| compound | symmetry | functional | remark | magnetization M [Bohr magnetons per atom] |
|---|---|---|---|---|
| La3NiGe2 | Pnma | r2SCAN | - | 0.15 |
| monoclinic Cu2Mg2O3 | C2/m | r2SCAN | - | 0.00 |
| orthorhombic CuNbCO5 | Pbca | r2SCAN+rVV10 | - | 0.00 |
| Cu3In3Ga2P2S6 | Cm | r2SCAN+rVV10 | - | 0.00 |
| SrMnRuO5 | C2 | r2SCAN | - | 0.00 |
| monoclinic CuHfF2 | P2/c | r2SCAN | the magnetic order is undecided | 0.02 |
| triclinic Ba3SrCa4Re8O24 | P1 | HSE06 | - | 0.00 |
| orthorhombic TaCuSi | Pnma | r2SCAN | - | 0.00 |
| tetragonal Ca10Ni29H34 | P4/mmm | r2SCAN | the magnetic order is undecided | 0.20 |
| CsSnI3 | Pnma | r2SCAN | - | 0.00 |
| Cu2ZnMn(AsO4)2 | P21/m | r2SCAN+U | - | 0.00 |
| MnAlSi2 | C2/m | r2SCAN | the magnetic order is undecided | 0.46 |
| orthorhombic Co2NbSi | Cmcm | r2SCAN | - | 0.00 |
| triclinic TaNbGe2As6 | P-1 | r2SCAN+rVV10 | - | 0.00 |
| rhombohedral Mg7NiMn6O14 | R-3 | HSE06 | - | 0.00 |
| Ti3Cr3GaGe2 | P-62m | r2SCAN | - | 0.52 |